Calculated properties

| formula | functional | remark | result |
|---|---|---|---|
| Si0.67Al0.28Sr0.05O0.62N0.79 glass | r2SCAN with HSE06's shift | a learned potential made the glass | calculated Tauc gap 4.939 eV; refractive index at 633 nm 1.848 |
| Te65As30Ga5 glass | r2SCAN with HSE06's shift | a learned potential made the glass; this method failed a lab check: Tauc gap, between like materials | calculated Tauc gap 0.701 eV |
| Te29Ge28Se27Sb16 glass | r2SCAN with HSE06's shift | a learned potential made the glass; this method failed a lab check: Tauc gap, between like materials | calculated Tauc gap 0.803 eV |
| Sc2O3-Al2O3-HfO2 glass (molar ratio 29.1:28.3:42.5) | r2SCAN with HSE06's shift | a learned potential made the glass | calculated Tauc gap 5.789 eV; refractive index at 633 nm 1.950 |
| amorphous Hf79Ta11Al10 oxide | r2SCAN with HSE06's shift | a learned potential made the glass | calculated Tauc gap 5.108 eV; refractive index at 633 nm 2.073 |
| Se49Ge30As21 glass | r2SCAN with HSE06's shift | a learned potential made the glass; this method failed a lab check: Tauc gap, between like materials | calculated Tauc gap 1.215 eV |
| Bi2O3-Ta2O5-Nb2O5 glass (molar ratio 57:22:21) | r2SCAN with HSE06's shift | a learned potential made the glass | calculated Tauc gap 3.786 eV; refractive index at 633 nm 2.283 |
| S46As29Ge15Te10 glass | r2SCAN with HSE06's shift | a learned potential made the glass; this method failed a lab check: Tauc gap, between like materials | calculated Tauc gap 1.506 eV |
| Ta2O5-Nb2O5 glass (molar ratio 54:46) | r2SCAN with HSE06's shift | a learned potential made the glass | calculated Tauc gap 4.340 eV; refractive index at 633 nm 2.079 |
| Se92Ge8 glass | r2SCAN with HSE06's shift | a learned potential made the glass; this method failed a lab check: Tauc gap, between like materials | calculated Tauc gap 1.594 eV |
| Te36Se34Ge30 glass | r2SCAN with HSE06's shift | a learned potential made the glass; this method failed a lab check: Tauc gap, between like materials | calculated Tauc gap 0.834 eV |
| SiO2-Y2O3-Al2O3 glass (molar ratio 81.7:13:5.3) | r2SCAN with HSE06's shift | a learned potential made the glass | calculated Tauc gap 6.490 eV; refractive index at 633 nm 1.626 |
| amorphous Si38Se62 | r2SCAN with HSE06's shift | a learned potential made the glass; this method failed a lab check: Tauc gap, between like materials | calculated Tauc gap 2.511 eV |
| Si0.56Ba0.19B0.13Al0.12O0.74N0.63 glass | r2SCAN with HSE06's shift | a learned potential made the glass | calculated Tauc gap 4.650 eV; refractive index at 633 nm 1.774 |
| amorphous Si61B39 oxynitride with 32% N | r2SCAN with HSE06's shift | a learned potential made the glass | calculated Tauc gap 5.462 eV; refractive index at 633 nm 1.617 |
| Te57Ge30Se13 glass | r2SCAN with HSE06's shift | a learned potential made the glass; this method failed a lab check: Tauc gap, between like materials | calculated Tauc gap 0.534 eV |
| In2O3-WO3-ZnO glass (molar ratio 53.8:24.6:21.5) | r2SCAN with HSE06's shift | a learned potential made the glass | calculated Tauc gap 3.164 eV; refractive index at 633 nm 2.119 |
| B2O3-La2O3-TiO2 glass (molar ratio 50:19.5:30.5) | r2SCAN with HSE06's shift | a learned potential made the glass | calculated Tauc gap 4.503 eV; refractive index at 633 nm 1.879 |
| amorphous Hf60Nb26Zr8Ge6 oxide | r2SCAN with HSE06's shift | a learned potential made the glass | calculated Tauc gap 4.411 eV; refractive index at 633 nm 2.098 |
| amorphous Si72Mg28 oxynitride with 41% N | r2SCAN with HSE06's shift | a learned potential made the glass | calculated Tauc gap 5.340 eV; refractive index at 633 nm 1.750 |
| amorphous Al58Hf30La12 oxide | r2SCAN with HSE06's shift | a learned potential made the glass | calculated Tauc gap 5.826 eV; refractive index at 633 nm 1.876 |
| Se73Ge20S7 glass | r2SCAN with HSE06's shift | a learned potential made the glass; this method failed a lab check: Tauc gap, between like materials | calculated Tauc gap 1.753 eV |
| S40Sb33Ge27 glass | r2SCAN with HSE06's shift | a learned potential made the glass; this method failed a lab check: Tauc gap, between like materials | calculated Tauc gap 0.588 eV |
| amorphous Ge29Se66S5 | r2SCAN with HSE06's shift | a learned potential made the glass; this method failed a lab check: Tauc gap, between like materials | calculated Tauc gap 1.723 eV |
| amorphous Ta56Pb44 oxide | r2SCAN with HSE06's shift | a learned potential made the glass | calculated Tauc gap 3.927 eV; refractive index at 633 nm 2.188 |
| amorphous Hf95Al5 oxide | r2SCAN with HSE06's shift | a learned potential made the glass | calculated Tauc gap 5.546 eV; refractive index at 633 nm 2.076 |
| Si0.5B0.34Zr0.16O1.7N0.09 glass | r2SCAN with HSE06's shift | a learned potential made the glass | calculated Tauc gap 5.528 eV; refractive index at 633 nm 1.616 |
| Al2O3-Ta2O5-Nb2O5 glass (molar ratio 81:14:5) | r2SCAN with HSE06's shift | a learned potential made the glass | calculated Tauc gap 4.808 eV; refractive index at 633 nm 1.808 |
| Se40Ge39Ga21 glass | r2SCAN with HSE06's shift | a learned potential made the glass; this method failed a lab check: Tauc gap, between like materials | calculated Tauc gap 0.841 eV |
| SiO2-Li2O-SrO glass (molar ratio 57.1:14.3:28.6) | r2SCAN with HSE06's shift | a learned potential made the glass | calculated Tauc gap 6.219 eV; refractive index at 633 nm 1.598 |
| Se57Ge33Te10 glass | r2SCAN with HSE06's shift | a learned potential made the glass; this method failed a lab check: Tauc gap, between like materials | calculated Tauc gap 1.271 eV |
| ZrO2-HfO2-TiO2-La2O3 glass (molar ratio 57.6:22:15.7:4.7) | r2SCAN with HSE06's shift | a learned potential made the glass | calculated Tauc gap 4.511 eV; refractive index at 633 nm 2.181 |